First-principles data

bare TiN(100) surface, reaction MoCl5 → MoCl4* + Cl* at a full inhibitor layer of p-toluidine (bound by toluidine → C7H8N* + ½ H2; 5.6 per nm²), 10 Pa gas pressure, 1.78 nm² cell by transition-state theory on r2SCAN+rVV10 (remark: not checked against measurements; from a constrained structure, not a true saddle; the adsorbed precursor is ionized, so this holds only at about one per cell; the top may be a constrained point on the way into the layer; with estimated vibrations) → Arrhenius activation energy of the reaction from the adsorbed state at 400 °C 7.09 eV, log10 of the attempt frequency for reaction from the adsorbed state in s⁻¹ at 400 °C 10.8, lg(k/s⁻¹) for the reaction starting from the adsorbed state, 400 °C -42.3
W(110) (clean surface), reaction HfCp(NMe2)3 → C11H22HfN3* + H* (by C-H scission; HfCp(NMe2)3 = (cyclopentadienyl)tris(dimethylamido)hafnium) at a full inhibitor layer of (dimethylamino)dimethyl(octyl)silane (bound by SiMe2(nOct)(NMe2) → SiC11H26N* + CH3*; 1.3 per nm²), less one molecule per cell,, 10 Pa gas pressure, 1.48 nm² cell by transition-state theory on rev-vdW-DF2//r2SCAN+rVV10 (remark: not checked against measurements; the inhibitors move aside, over an unknown barrier; with estimated vibrations) → Arrhenius activation energy of the reaction from the adsorbed state at 250 °C 0.74 eV, lg(k/s⁻¹) for the reaction starting from the adsorbed state, 250 °C 6.0, log10 kr (reverse reaction, kr in s⁻¹) at 250 °C 2.0, log10 of the reaction probability at 250 °C -0.3
amorphous HfO₂ with 6.7×10¹⁴ OH/cm², reaction O-[C6H12BO2]* + HfCl4 → O-HfCl3* + [C6H12BO2]Cl at a full inhibitor layer of pinacolborane (bound by HBpin + H* → BC6H12O2* + H2; 3.3 per nm²), 10 Pa gas pressure, 1.19 nm² cell by transition-state theory on rev-vdW-DF2//r2SCAN+rVV10 (remark: not checked against measurements; a surface atom is drawn up, over an unknown barrier; an unconfirmed saddle; includes a rearrangement of the surface; one patch of a glass that a learned potential made; other bonds change too; the top may be a constrained point on the way into the layer; with estimated vibrations) → Arrhenius activation energy of the reaction from the adsorbed state at 250 °C 1.52 eV, lg(k/s⁻¹) for the reaction starting from the adsorbed state, 250 °C -3.3, log10 kr (reverse reaction, kr in s⁻¹) at 250 °C 1.4, log10 of the reaction probability at 250 °C -17.1
amorphous SiO₂ with 4.1×10¹⁴ OH/cm², reaction O-H* + GaMe3 → O-GaMe2* + CH4 (GaMe3 = trimethylgallium) at a full inhibitor layer of (dimethylamino)trimethylsilane (bound by SiMe3(NMe2) + H* → SiC3H9* + C2H7N; 2.8 per nm²), 10 Pa gas pressure, 1.45 nm² cell by transition-state theory on r2SCAN+rVV10 (remark: not checked against measurements; one patch of a glass that a learned potential made; the slab has a lower form; with estimated vibrations) → Arrhenius activation energy of the reaction from the adsorbed state at 250 °C 1.40 eV, log10 of the attempt frequency for reaction from the adsorbed state in s⁻¹ at 250 °C 9.0, lg(k/s⁻¹) for the reaction starting from the adsorbed state, 250 °C -4.5, log10 kr (reverse reaction, kr in s⁻¹) at 250 °C -6.5, log10 of the reaction probability at 250 °C -16.7
bare Ru(0001), reaction Ru(tmm)(CO)3 → Ru(tmm)(CO)2* + CO* (Ru(tmm)(CO)3 = tricarbonyl(trimethylenemethane)ruthenium) at a full inhibitor layer of 1-hexene (bound by BuCHCH2 → C6H11* + ½ H2; 4.4 per nm²), 1.57 nm² cell, gas at 10 Pa by transition-state theory on optB88-vdW//r2SCAN+rVV10 (remark: not checked against measurements; an unconfirmed saddle; the inhibitors move aside, over an unknown barrier; the top may be a constrained point on the way into the layer; with estimated vibrations) → Arrhenius activation energy of the reaction from the adsorbed state at 250 °C 0.90 eV, lg(k/s⁻¹) for the reaction starting from the adsorbed state, 250 °C 3.8, log10 kr (reverse reaction, kr in s⁻¹) at 250 °C 10.4, log10 of the site-normalized forward reaction rate in s⁻¹ at 250 °C, treating the reaction as irreversible -3.6